Compound & Symmetry & Case & Method & Result \\
\hline
monoclinic Ge$_2$HfO$_8$Zr & Pm, no. 6 & - & MACE-MPA-0 (machine-learned potential) & highest Gamma-point phonon wavenumber of the calculated cell 932.9 cm⁻¹; formation energy referenced to the Pmn21 phases of HfGeO$_4$ and ZrGeO$_4$ 1.547 meV/atom \\
Zn4Te3S & P-43m & - & PBEsol & highest Gamma-point phonon wavenumber of the calculated cell 261.0 cm⁻¹; formation energy referenced to the F$\bar{4}$3m phases of ZnTe and ZnS 42.97 meV/atom \\
Ga$_6$S$_2$Se$_3$Te & - & atomically thin sheet & MACE-MPA-0+D3(BJ) (machine-learned potential) & highest Gamma-point phonon wavenumber of the calculated cell 296.2 cm⁻¹ \\
clausthalite (PbSe) & - & - & LDA & highest Gamma-point phonon wavenumber of the calculated cell 97.18 cm⁻¹ \\
tetragonal Ga$_3$InTe$_4$ & I$\bar{4}$2m, no. 121 & - & MACE-MPA-0 (machine-learned potential) & highest Gamma-point phonon wavenumber of the calculated cell 197.5 cm⁻¹ \\
monoclinic N$_2$OSiTi & Cm, no. 8 & - & PBEsol & highest Gamma-point phonon wavenumber of the calculated cell 1027 cm⁻¹; hole eff. mass (directional harmonic avg.) 1.522 m_0 \\
antiperovskite CInSc$_3$ & Pm$\bar{3}$m, no. 221 & - & PET-OMAD-S (machine-learned potential) & highest Gamma-point phonon wavenumber of the calculated cell 528.6 cm⁻¹ \\
cubic As$_3$Ga$_4$Sb & P$\bar{4}$3m, no. 215 & - & LDA & highest Gamma-point phonon wavenumber of the calculated cell 258.5 cm⁻¹; formation energy referenced to the F$\bar{4}$3m phases of GaSb and GaAs 24.98 meV/atom \\
tetragonal NbO$_6$Sb$_5$ & I4/mmm, no. 139 & - & MACE-MPA-0 (machine-learned potential) & highest Gamma-point phonon wavenumber of the calculated cell 386.2 cm⁻¹ \\
orthorhombic Al$_2$GaInTe$_4$ & I222, no. 23 & - & PET-OMat-S (machine-learned potential) & highest Gamma-point phonon wavenumber of the calculated cell 286.9 cm⁻¹ \\
T2-phase NaNbO$_3$ & - & - & MACE-MPA-0 (machine-learned potential) & highest Gamma-point phonon wavenumber of the calculated cell 861.6 cm⁻¹ \\
tetragonal AlInLi$_2$Te$_4$ & I$\bar{4}$, no. 82 & - & r2SCAN & highest Gamma-point phonon wavenumber of the calculated cell 325.9 cm⁻¹; formation energy referenced to the I$\bar{4}$2d phases of LiInTe$_2$ and LiAlTe$_2$ -0.768 meV/atom \\
orthorhombic GeO$_8$Si$_2$Sn & Immm, no. 71 & - & rigid-ion Morse (force field) & highest Gamma-point phonon wavenumber of the calculated cell 1022 cm⁻¹; formation energy referenced to the Cmmm phases of GeSiO$_4$ and SnSiO$_4$ 23.30 meV/atom \\
LiNbO3-type LiO$_3$Ta & - & - & MACE-MPA-0 (machine-learned potential) & highest Gamma-point phonon wavenumber of the calculated cell 894.2 cm⁻¹ \\
trigonal CdO$_4$S$_2$Zn$_5$ & P3m1, no. 156 & - & LDA & highest Gamma-point phonon wavenumber of the calculated cell 548.1 cm⁻¹; formation energy referenced to the P3m1 phases of CdZn$_5$O$_6$ and CdZn$_5$S$_6$ 112.7 meV/atom \\
HfSe$_3$ & - & atomically thin sheet & PBEsol & highest Gamma-point phonon wavenumber of the calculated cell 267.8 cm⁻¹ \\
zinc-blende GeSi & - & - & PBEsol & highest Gamma-point phonon wavenumber of the calculated cell 406.6 cm⁻¹ \\
cubic RuSe$_2$ & Pa$\bar{3}$, no. 205 & - & PET-OMat-S (machine-learned potential) & highest Gamma-point phonon wavenumber of the calculated cell 266.9 cm⁻¹ \\
luzonite AlAs$_4$Ga$_3$ & P$\bar{4}$3m, no. 215 & - & MACE-MPA-0 (machine-learned potential) & highest Gamma-point phonon wavenumber of the calculated cell 327.0 cm⁻¹; formation energy referenced to the F$\bar{4}$3m phases of GaAs and AlAs -1.261 meV/atom \\
CuAu-ordered AlGaN$_2$ & - & - & PBEsol & highest Gamma-point phonon wavenumber of the calculated cell 700.6 cm⁻¹; formation energy referenced to the F$\bar{4}$3m phases of GaN and AlN 1.487 meV/atom \\
cubic Cu$_3$Se$_4$V & P$\bar{4}$3m, no. 215 & - & PBE & highest Gamma-point phonon wavenumber of the calculated cell 335.7 cm⁻¹ \\
hexagonal Ba$_3$H$_6$N$_2$Se$_{12}$Sr & P$\bar{6}$, no. 174 & - & PET-MAD-S 1.6+D3(BJ) (machine-learned potential) & highest Gamma-point phonon wavenumber of the calculated cell 2379 cm⁻¹ \\
zinc-blende CdS & F$\bar{4}$3m, no. 216 & - & PET-OMAD-S (machine-learned potential) & highest Gamma-point phonon wavenumber of the calculated cell 279.6 cm⁻¹ \\
γ-Ni$_2$O$_4$Si & - & - & PBEsol & highest Gamma-point phonon wavenumber of the calculated cell 795.6 cm⁻¹ \\